1. lithium vanadium chloride (LiVCl$_{4}$) (P$\bar{1}$, No. 2): r2SCAN+U+rVV10 vertical distance between the top and bottom atoms of a layer 2.76 angstrom, layer strain upon isolation from the bulk 0.0 %, d$_{interlayer}$ (bulk) 5.71 angstrom, min. interlayer contact length 3.65 angstrom
2. ZnSe$_{2}$O$_{5}$ (zinc diselenite) (Pbcn, No. 60), (010) surface plane, ZnO$_{3}$-terminated, with 2 Se beneath: r2SCAN filled surface-state level above E$_{v}$ 0.18 eV, half the trace of the surface stress tensor (tensile positive) 0.8 N/m
3. PrAgPb (P63mc), (10-10) surface, ending in AgPb over 2 Pr: r2SCAN shift of the outer Ag atoms toward the vacuum, relative to the slab midplane -0.05 angstrom, shift of the outer Pb atoms toward the vacuum, relative to the slab midplane 0.07 angstrom
4. ZrRuSi (P-62m), (11-21) surface, ending in RuSi over Zr and, on the other side, ending in 2 Si over 2 Zr: r2SCAN mean specific surface energy 2.08 J/m2, azimuthally averaged mean surface stress (tensile > 0) 1.5 N/m
5. bismuth manganese vanadium oxide (BiMnVO$_{5}$) (P$\bar{1}$, No. 2), (113) surface plane, terminated by Bi$_{0.5}$O (out of BiMnVO$_{5}$), with half a layer of BiMnVO$_{5}$, Bi$_{0.5}$MnVO$_{4}$ (out of BiMnVO$_{5}$) and BiMnVO$_{5}$ beneath, from the bulk band edges: HSE06 E$_{vac}$ − E$_{CBM}$ 3.12 eV
6. defect chalcopyrite zinc gallium sulfide (I$\bar{4}$, No. 82), sulfur antisite on the gallium site (SGa), on the 2c site with fractional coordinates (0, 0.5, 0.25): r2SCAN with HSE06 band edges (remark: further charges may be stable) FWHM at 300 K of the luminescence from electron capture by a centre of charge 0 0.37 eV
7. alpha-trisilicon tetranitride, substitutional arsenic on the nitrogen site (AsN), on the 6c site with fractional coordinates (0.0, 0.69, 0.04): HSE06 (remark: further charges may be stable) FWHM at 300 K of the luminescence from electron capture by a centre of charge +1 0.63 eV
8. MoO$_{3}$ (molybdic oxide) (R3c, No. 161), (11$\bar{2}$0) surface plane, terminated by 2 O, with O beneath: r2SCAN E$_{surf}$ 0.61 J/m2
9. CsNi2F6 (Fd-3m): r2SCAN mean atomic volume 14.4 Å^3/atom
10. ferroelectric orthorhombic hafnium dioxide, lanthanum–lanthanum complex (LaHf–LaHf): r2SCAN (remark: the host may rearrange around La_Hf–La_Hf(+2); the host may rearrange around La_Hf(+1)) pairing energy ((La$_{\mathrm{Hf}}$-La$_{\mathrm{Hf}}$)$^{••}$ formed from La$_{\mathrm{Hf}}^{•}$ + La$_{\mathrm{Hf}}^{•}$, positive if bound) -0.01 eV
11. Ag$_{2}$CdSiTe$_{4}$ (I$\bar{4}$2m, No. 121), substitutional phosphorus on the silicon site (PSi): r2SCAN+rVV10 with HSE06 band edges FWHM at 300 K of the luminescence from electron capture by a centre of charge +1 0.23 eV
12. bulk 2H-molybdenum(IV) sulfide, Si$_{\mathrm{i}}$ migration, neutral charge state: RPA+ on HSE06's orbitals (remark: HSE06's gap at that k-point is only 0.21 eV in one structure, and the RPA is unsure at small gaps; The program warned of excitonic_instability and gap_may_close; this method missed its lab check) activation energy for migration in the (0 0 1) plane 0.80 eV
13. double perovskite lanthanum zinc titanate, hydrogen in an interstitial position (H$_{\mathrm{i}}$), growth conditions giving the lowest defect formation energy: r2SCAN with HSE06 band edges formation energy (E$_{F}$ = E$_{g}$/2) 1.01 eV
14. zinc-blende ZnSe (F-43m), Cl on Se's site next to interstitial H: HSE06 (remark: Cl_Se–H_i(+2) is lower with its parts further apart) metastable (2+/+) CTL above the VBM 1.72 eV, metastable (2+/+) CTL below the CBM 0.70 eV
15. Ga3AlSb4 (P-43m), Sb on Al's site: r2SCAN+rVV10 with HSE06 band edges (2+/+) CTL above the VBM 0.41 eV, (2+/+) CTL below the CBM 0.65 eV, (+/0) CTL above the VBM 0.75 eV, (+/0) CTL below the CBM 0.31 eV
16. Be$_{2}$GeP$_{4}$Si (I$\bar{4}$, No. 82), substitutional antimony on the germanium site (SbGe): HSE06 (+/0) CTL above the VBM 1.53 eV, (+/0) CTL below the CBM 0.04 eV